According to r2SCAN+U+rVV10, VTa2O7 (P21) (remark: the magnetic order is undecided) has a magnetic moment per atom of 0.10 μB per atom.

At the r2SCAN meta-GGA level, Co4Ni8Zn3Ga (P4/mmm) shows a magnetic moment per atom of 0.63 μB per atom.

According to HSE06 hybrid DFT, MgCd2IrO6 (P21/c) has a magnetic moment per atom of 0.00 μB per atom.

According to r2SCAN meta-GGA, V3SrNSe4 (P2/m) (remark: the magnetic order is undecided) has a magnetic moment per atom of 0.22 μB per atom.

According to r2SCAN meta-GGA, Sr2Cu2IrO5 (C2/c) has a magnetic moment per atom of 0.01 μB per atom.

According to r2SCAN meta-GGA, IrScS3 (P-1) has a magnetic moment per atom of 0.00 μB per atom.

At the r2SCAN meta-GGA level, In2Si (C2/m) shows a magnetic moment per atom of 0.00 μB per atom.

According to r2SCAN+rVV10, ZrCoNi2P (I4/mmm) has a magnetic moment per atom of 0.00 μB per atom.

According to DFT (PBEsol), Ga2Cu2TiMgLi2 (P-4m2) has a magnetic moment per atom of 0.00 μB per atom.

According to r2SCAN+U, FeNiCs2O4 (P21/c) has a magnetic moment per atom of 0.00 μB per atom.

According to r2SCAN meta-GGA, CuLaBaF7 (P-1) (remark: the magnetic order is undecided) has a magnetic moment per atom of 0.00 μB per atom.

At the r2SCAN+U+rVV10 level, BiCuNi2O6 (P21/c) shows a magnetic moment per atom of 0.10 μB per atom.